Simulation summary

ZB gallium arsenide, interstitial hydrogen atom (H_i), charge 0, spin 1/2, about C3v symmetry, nucleus: As with 4 Ga at 2.43 to 2.45 Å, 4.58 Å from the atom with the most spin, mean of 3 alike by DFT-HSE06 (remark: this charge is never the stable one) -> quadrupole coupling constant e²qQ/h of ⁷⁵As -14.3 MHz, EFG asymmetry parameter η 0.20, spin-up minus spin-down electron count in the atom's Voronoi cell 0.030 electrons, s-orbital spin population in the atom's PAW sphere 0.002 electrons, site-projected net spin of p character (PAW sphere) 0.010 electrons, integrated d spin density inside the atomic PAW sphere 0.001 electrons